Computed values

Compound, Space group, Case, Method, Result
SiC, P63mc, "recoiling Si atom, 4H polytype, on one of the polytype's inequivalent sites, bonded to 4 C, 192-atom cell at 0 K, kicked about 3° off [11-20], 37° from pointing at a bonded neighbour, on a line that passes 0.2 Å from the Si atom 3.1 Å ahead, one trajectory after a recoil of 56.3 eV", r²SCAN molecular dynamics, "t(E_pot,max) 59.1 fs; distance of the primary knock-on atom (PKA) from its initial position when the potential energy is highest 3.59 Å; minimum C–C distance reached in the cell 1.19 Å; closest approach between any carbon atom and any silicon atom in the cell 1.34 Å; minimum Si–Si distance reached in the cell 1.44 Å"
Sb2Te3, -, "Sb primary knock-on atom (PKA), tetradymite structure, bonded to 6 Te, 140-atom cell at 0 K, at r2SCAN+rVV10's lattice, kicked along [-0.49 -0.51 1 -0.26], 24° from pointing at a bonded neighbour, on a line that passes 1.3 Å from the Te atom 2.9 Å ahead, one trajectory after a recoil of 13.1 eV", r²SCAN molecular dynamics, "t(E_pot,max) 299.2 fs; distance of the primary knock-on atom (PKA) from its initial position when the potential energy is highest 2.96 Å; minimum Sb–Sb distance reached in the cell 2.70 Å; closest approach between any antimony atom and any tellurium atom in the cell 2.14 Å; minimum Te–Te distance reached in the cell 2.50 Å"
BN, F-43m, "B primary knock-on atom (PKA), bonded to 4 N, 184-atom cell at 0 K, kicked about 3° off [110], 38° from pointing at a bonded neighbour, on a line that passes 0.1 Å from the B atom 2.5 Å ahead, one trajectory after a recoil of 27.1 eV", r²SCAN molecular dynamics, "t(E_pot,max) 27.5 fs; distance of the primary knock-on atom (PKA) from its initial position when the potential energy is highest 2.48 Å; minimum B–B distance reached in the cell 1.33 Å; closest approach between any boron atom and any nitrogen atom in the cell 1.12 Å; minimum N–N distance reached in the cell 2.11 Å"
AlF3, -, "recoiling Al atom, α-AlF3 structure, bonded to 6 F, 176-atom cell at 0 K, kicked along [-0.73 1 -0.27 0.68], 43° from pointing at a bonded neighbour, on a line that passes 0.8 Å from the F atom 3.6 Å ahead, one trajectory after a recoil of 29.7 eV", r²SCAN molecular dynamics, "t(E_pot,max) 58.0 fs; distance of the primary knock-on atom (PKA) from its initial position when the potential energy is highest 3.61 Å; minimum Al–Al distance reached in the cell 2.28 Å; closest approach between any aluminum atom and any fluorine atom in the cell 1.36 Å; minimum F–F distance reached in the cell 1.98 Å"
GaSb, F-43m, "Sb primary knock-on atom (PKA), bonded to 4 Ga, 144-atom cell at 0 K, kicked along [0.32 -0.48 1], 26° from pointing at a bonded neighbour, on a line that passes 1.2 Å from the Ga atom 2.4 Å ahead, one trajectory after a recoil of 11.9 eV", r²SCAN molecular dynamics, "t(E_pot,max) 178.7 fs; distance of the primary knock-on atom (PKA) from its initial position when the potential energy is highest 2.50 Å; minimum Ga–Ga distance reached in the cell 2.56 Å; closest approach between any gallium atom and any antimony atom in the cell 2.01 Å; minimum Sb–Sb distance reached in the cell 2.71 Å"
WS2, -, "recoiling W atom, 2H polytype, bonded to 6 S, 150-atom cell at 0 K, at r2SCAN+rVV10's lattice, kicked about 3° off [0001], 48° from pointing at a bonded neighbour, on a line that passes 0.2 Å from the S atom 4.7 Å ahead, one trajectory after a recoil of 15.7 eV", r²SCAN molecular dynamics, "t(E_pot,max) 168.0 fs; distance of the primary knock-on atom (PKA) from its initial position when the potential energy is highest 2.62 Å; minimum S–S distance reached in the cell 2.30 Å; closest approach between any sulfur atom and any tungsten atom in the cell 2.04 Å; minimum W–W distance reached in the cell 3.03 Å"